First-principles data

Q: What does r2SCAN molecular dynamics give for one impact of a neutral 35 eV Ar atom on GaN(0001) covered with ¾ Cl per top-layer Ga (normal-incidence trajectory, lateral offset 1.42 Å from Cl (1.8 Å above top) and 0.16 Å from Ga (0.1 Å below top), T = 0 K) (remark: not checked against measurements; the total energy wasn't well conserved; one trajectory, not a mean)?
A: The final translational energy E_f of scattered Ar is 5.80 eV, the fraction of incident energy retained by the reflected Ar is 16.6 % and the kinetic energy of the Cl ejected from the front is 0.19 eV.

Q: What does r2SCAN molecular dynamics give for one impact of a neutral 15 eV Ar atom on clean Si0.5Ge0.5(100) p(2x2) slab with tilted dimers (incident along the normal, aimed at a point 0.1 Å from the highest Si atom, on a line that passes 0.10 Å from Si 0.9 Å below the top and 1.97 Å from Ge 3.1 Å below the top, slab at 0 K) (remark: not checked against measurements; one trajectory, not a mean)?
A: The final translational energy E_f of scattered Ar is 1.98 eV, the fraction of incident energy retained by the reflected Ar is 13.2 %, the polar exit angle θf of scattered Ar, measured from the normal is 35 ° and the scattering angle of reflected Ar relative to the incident direction is 145 °.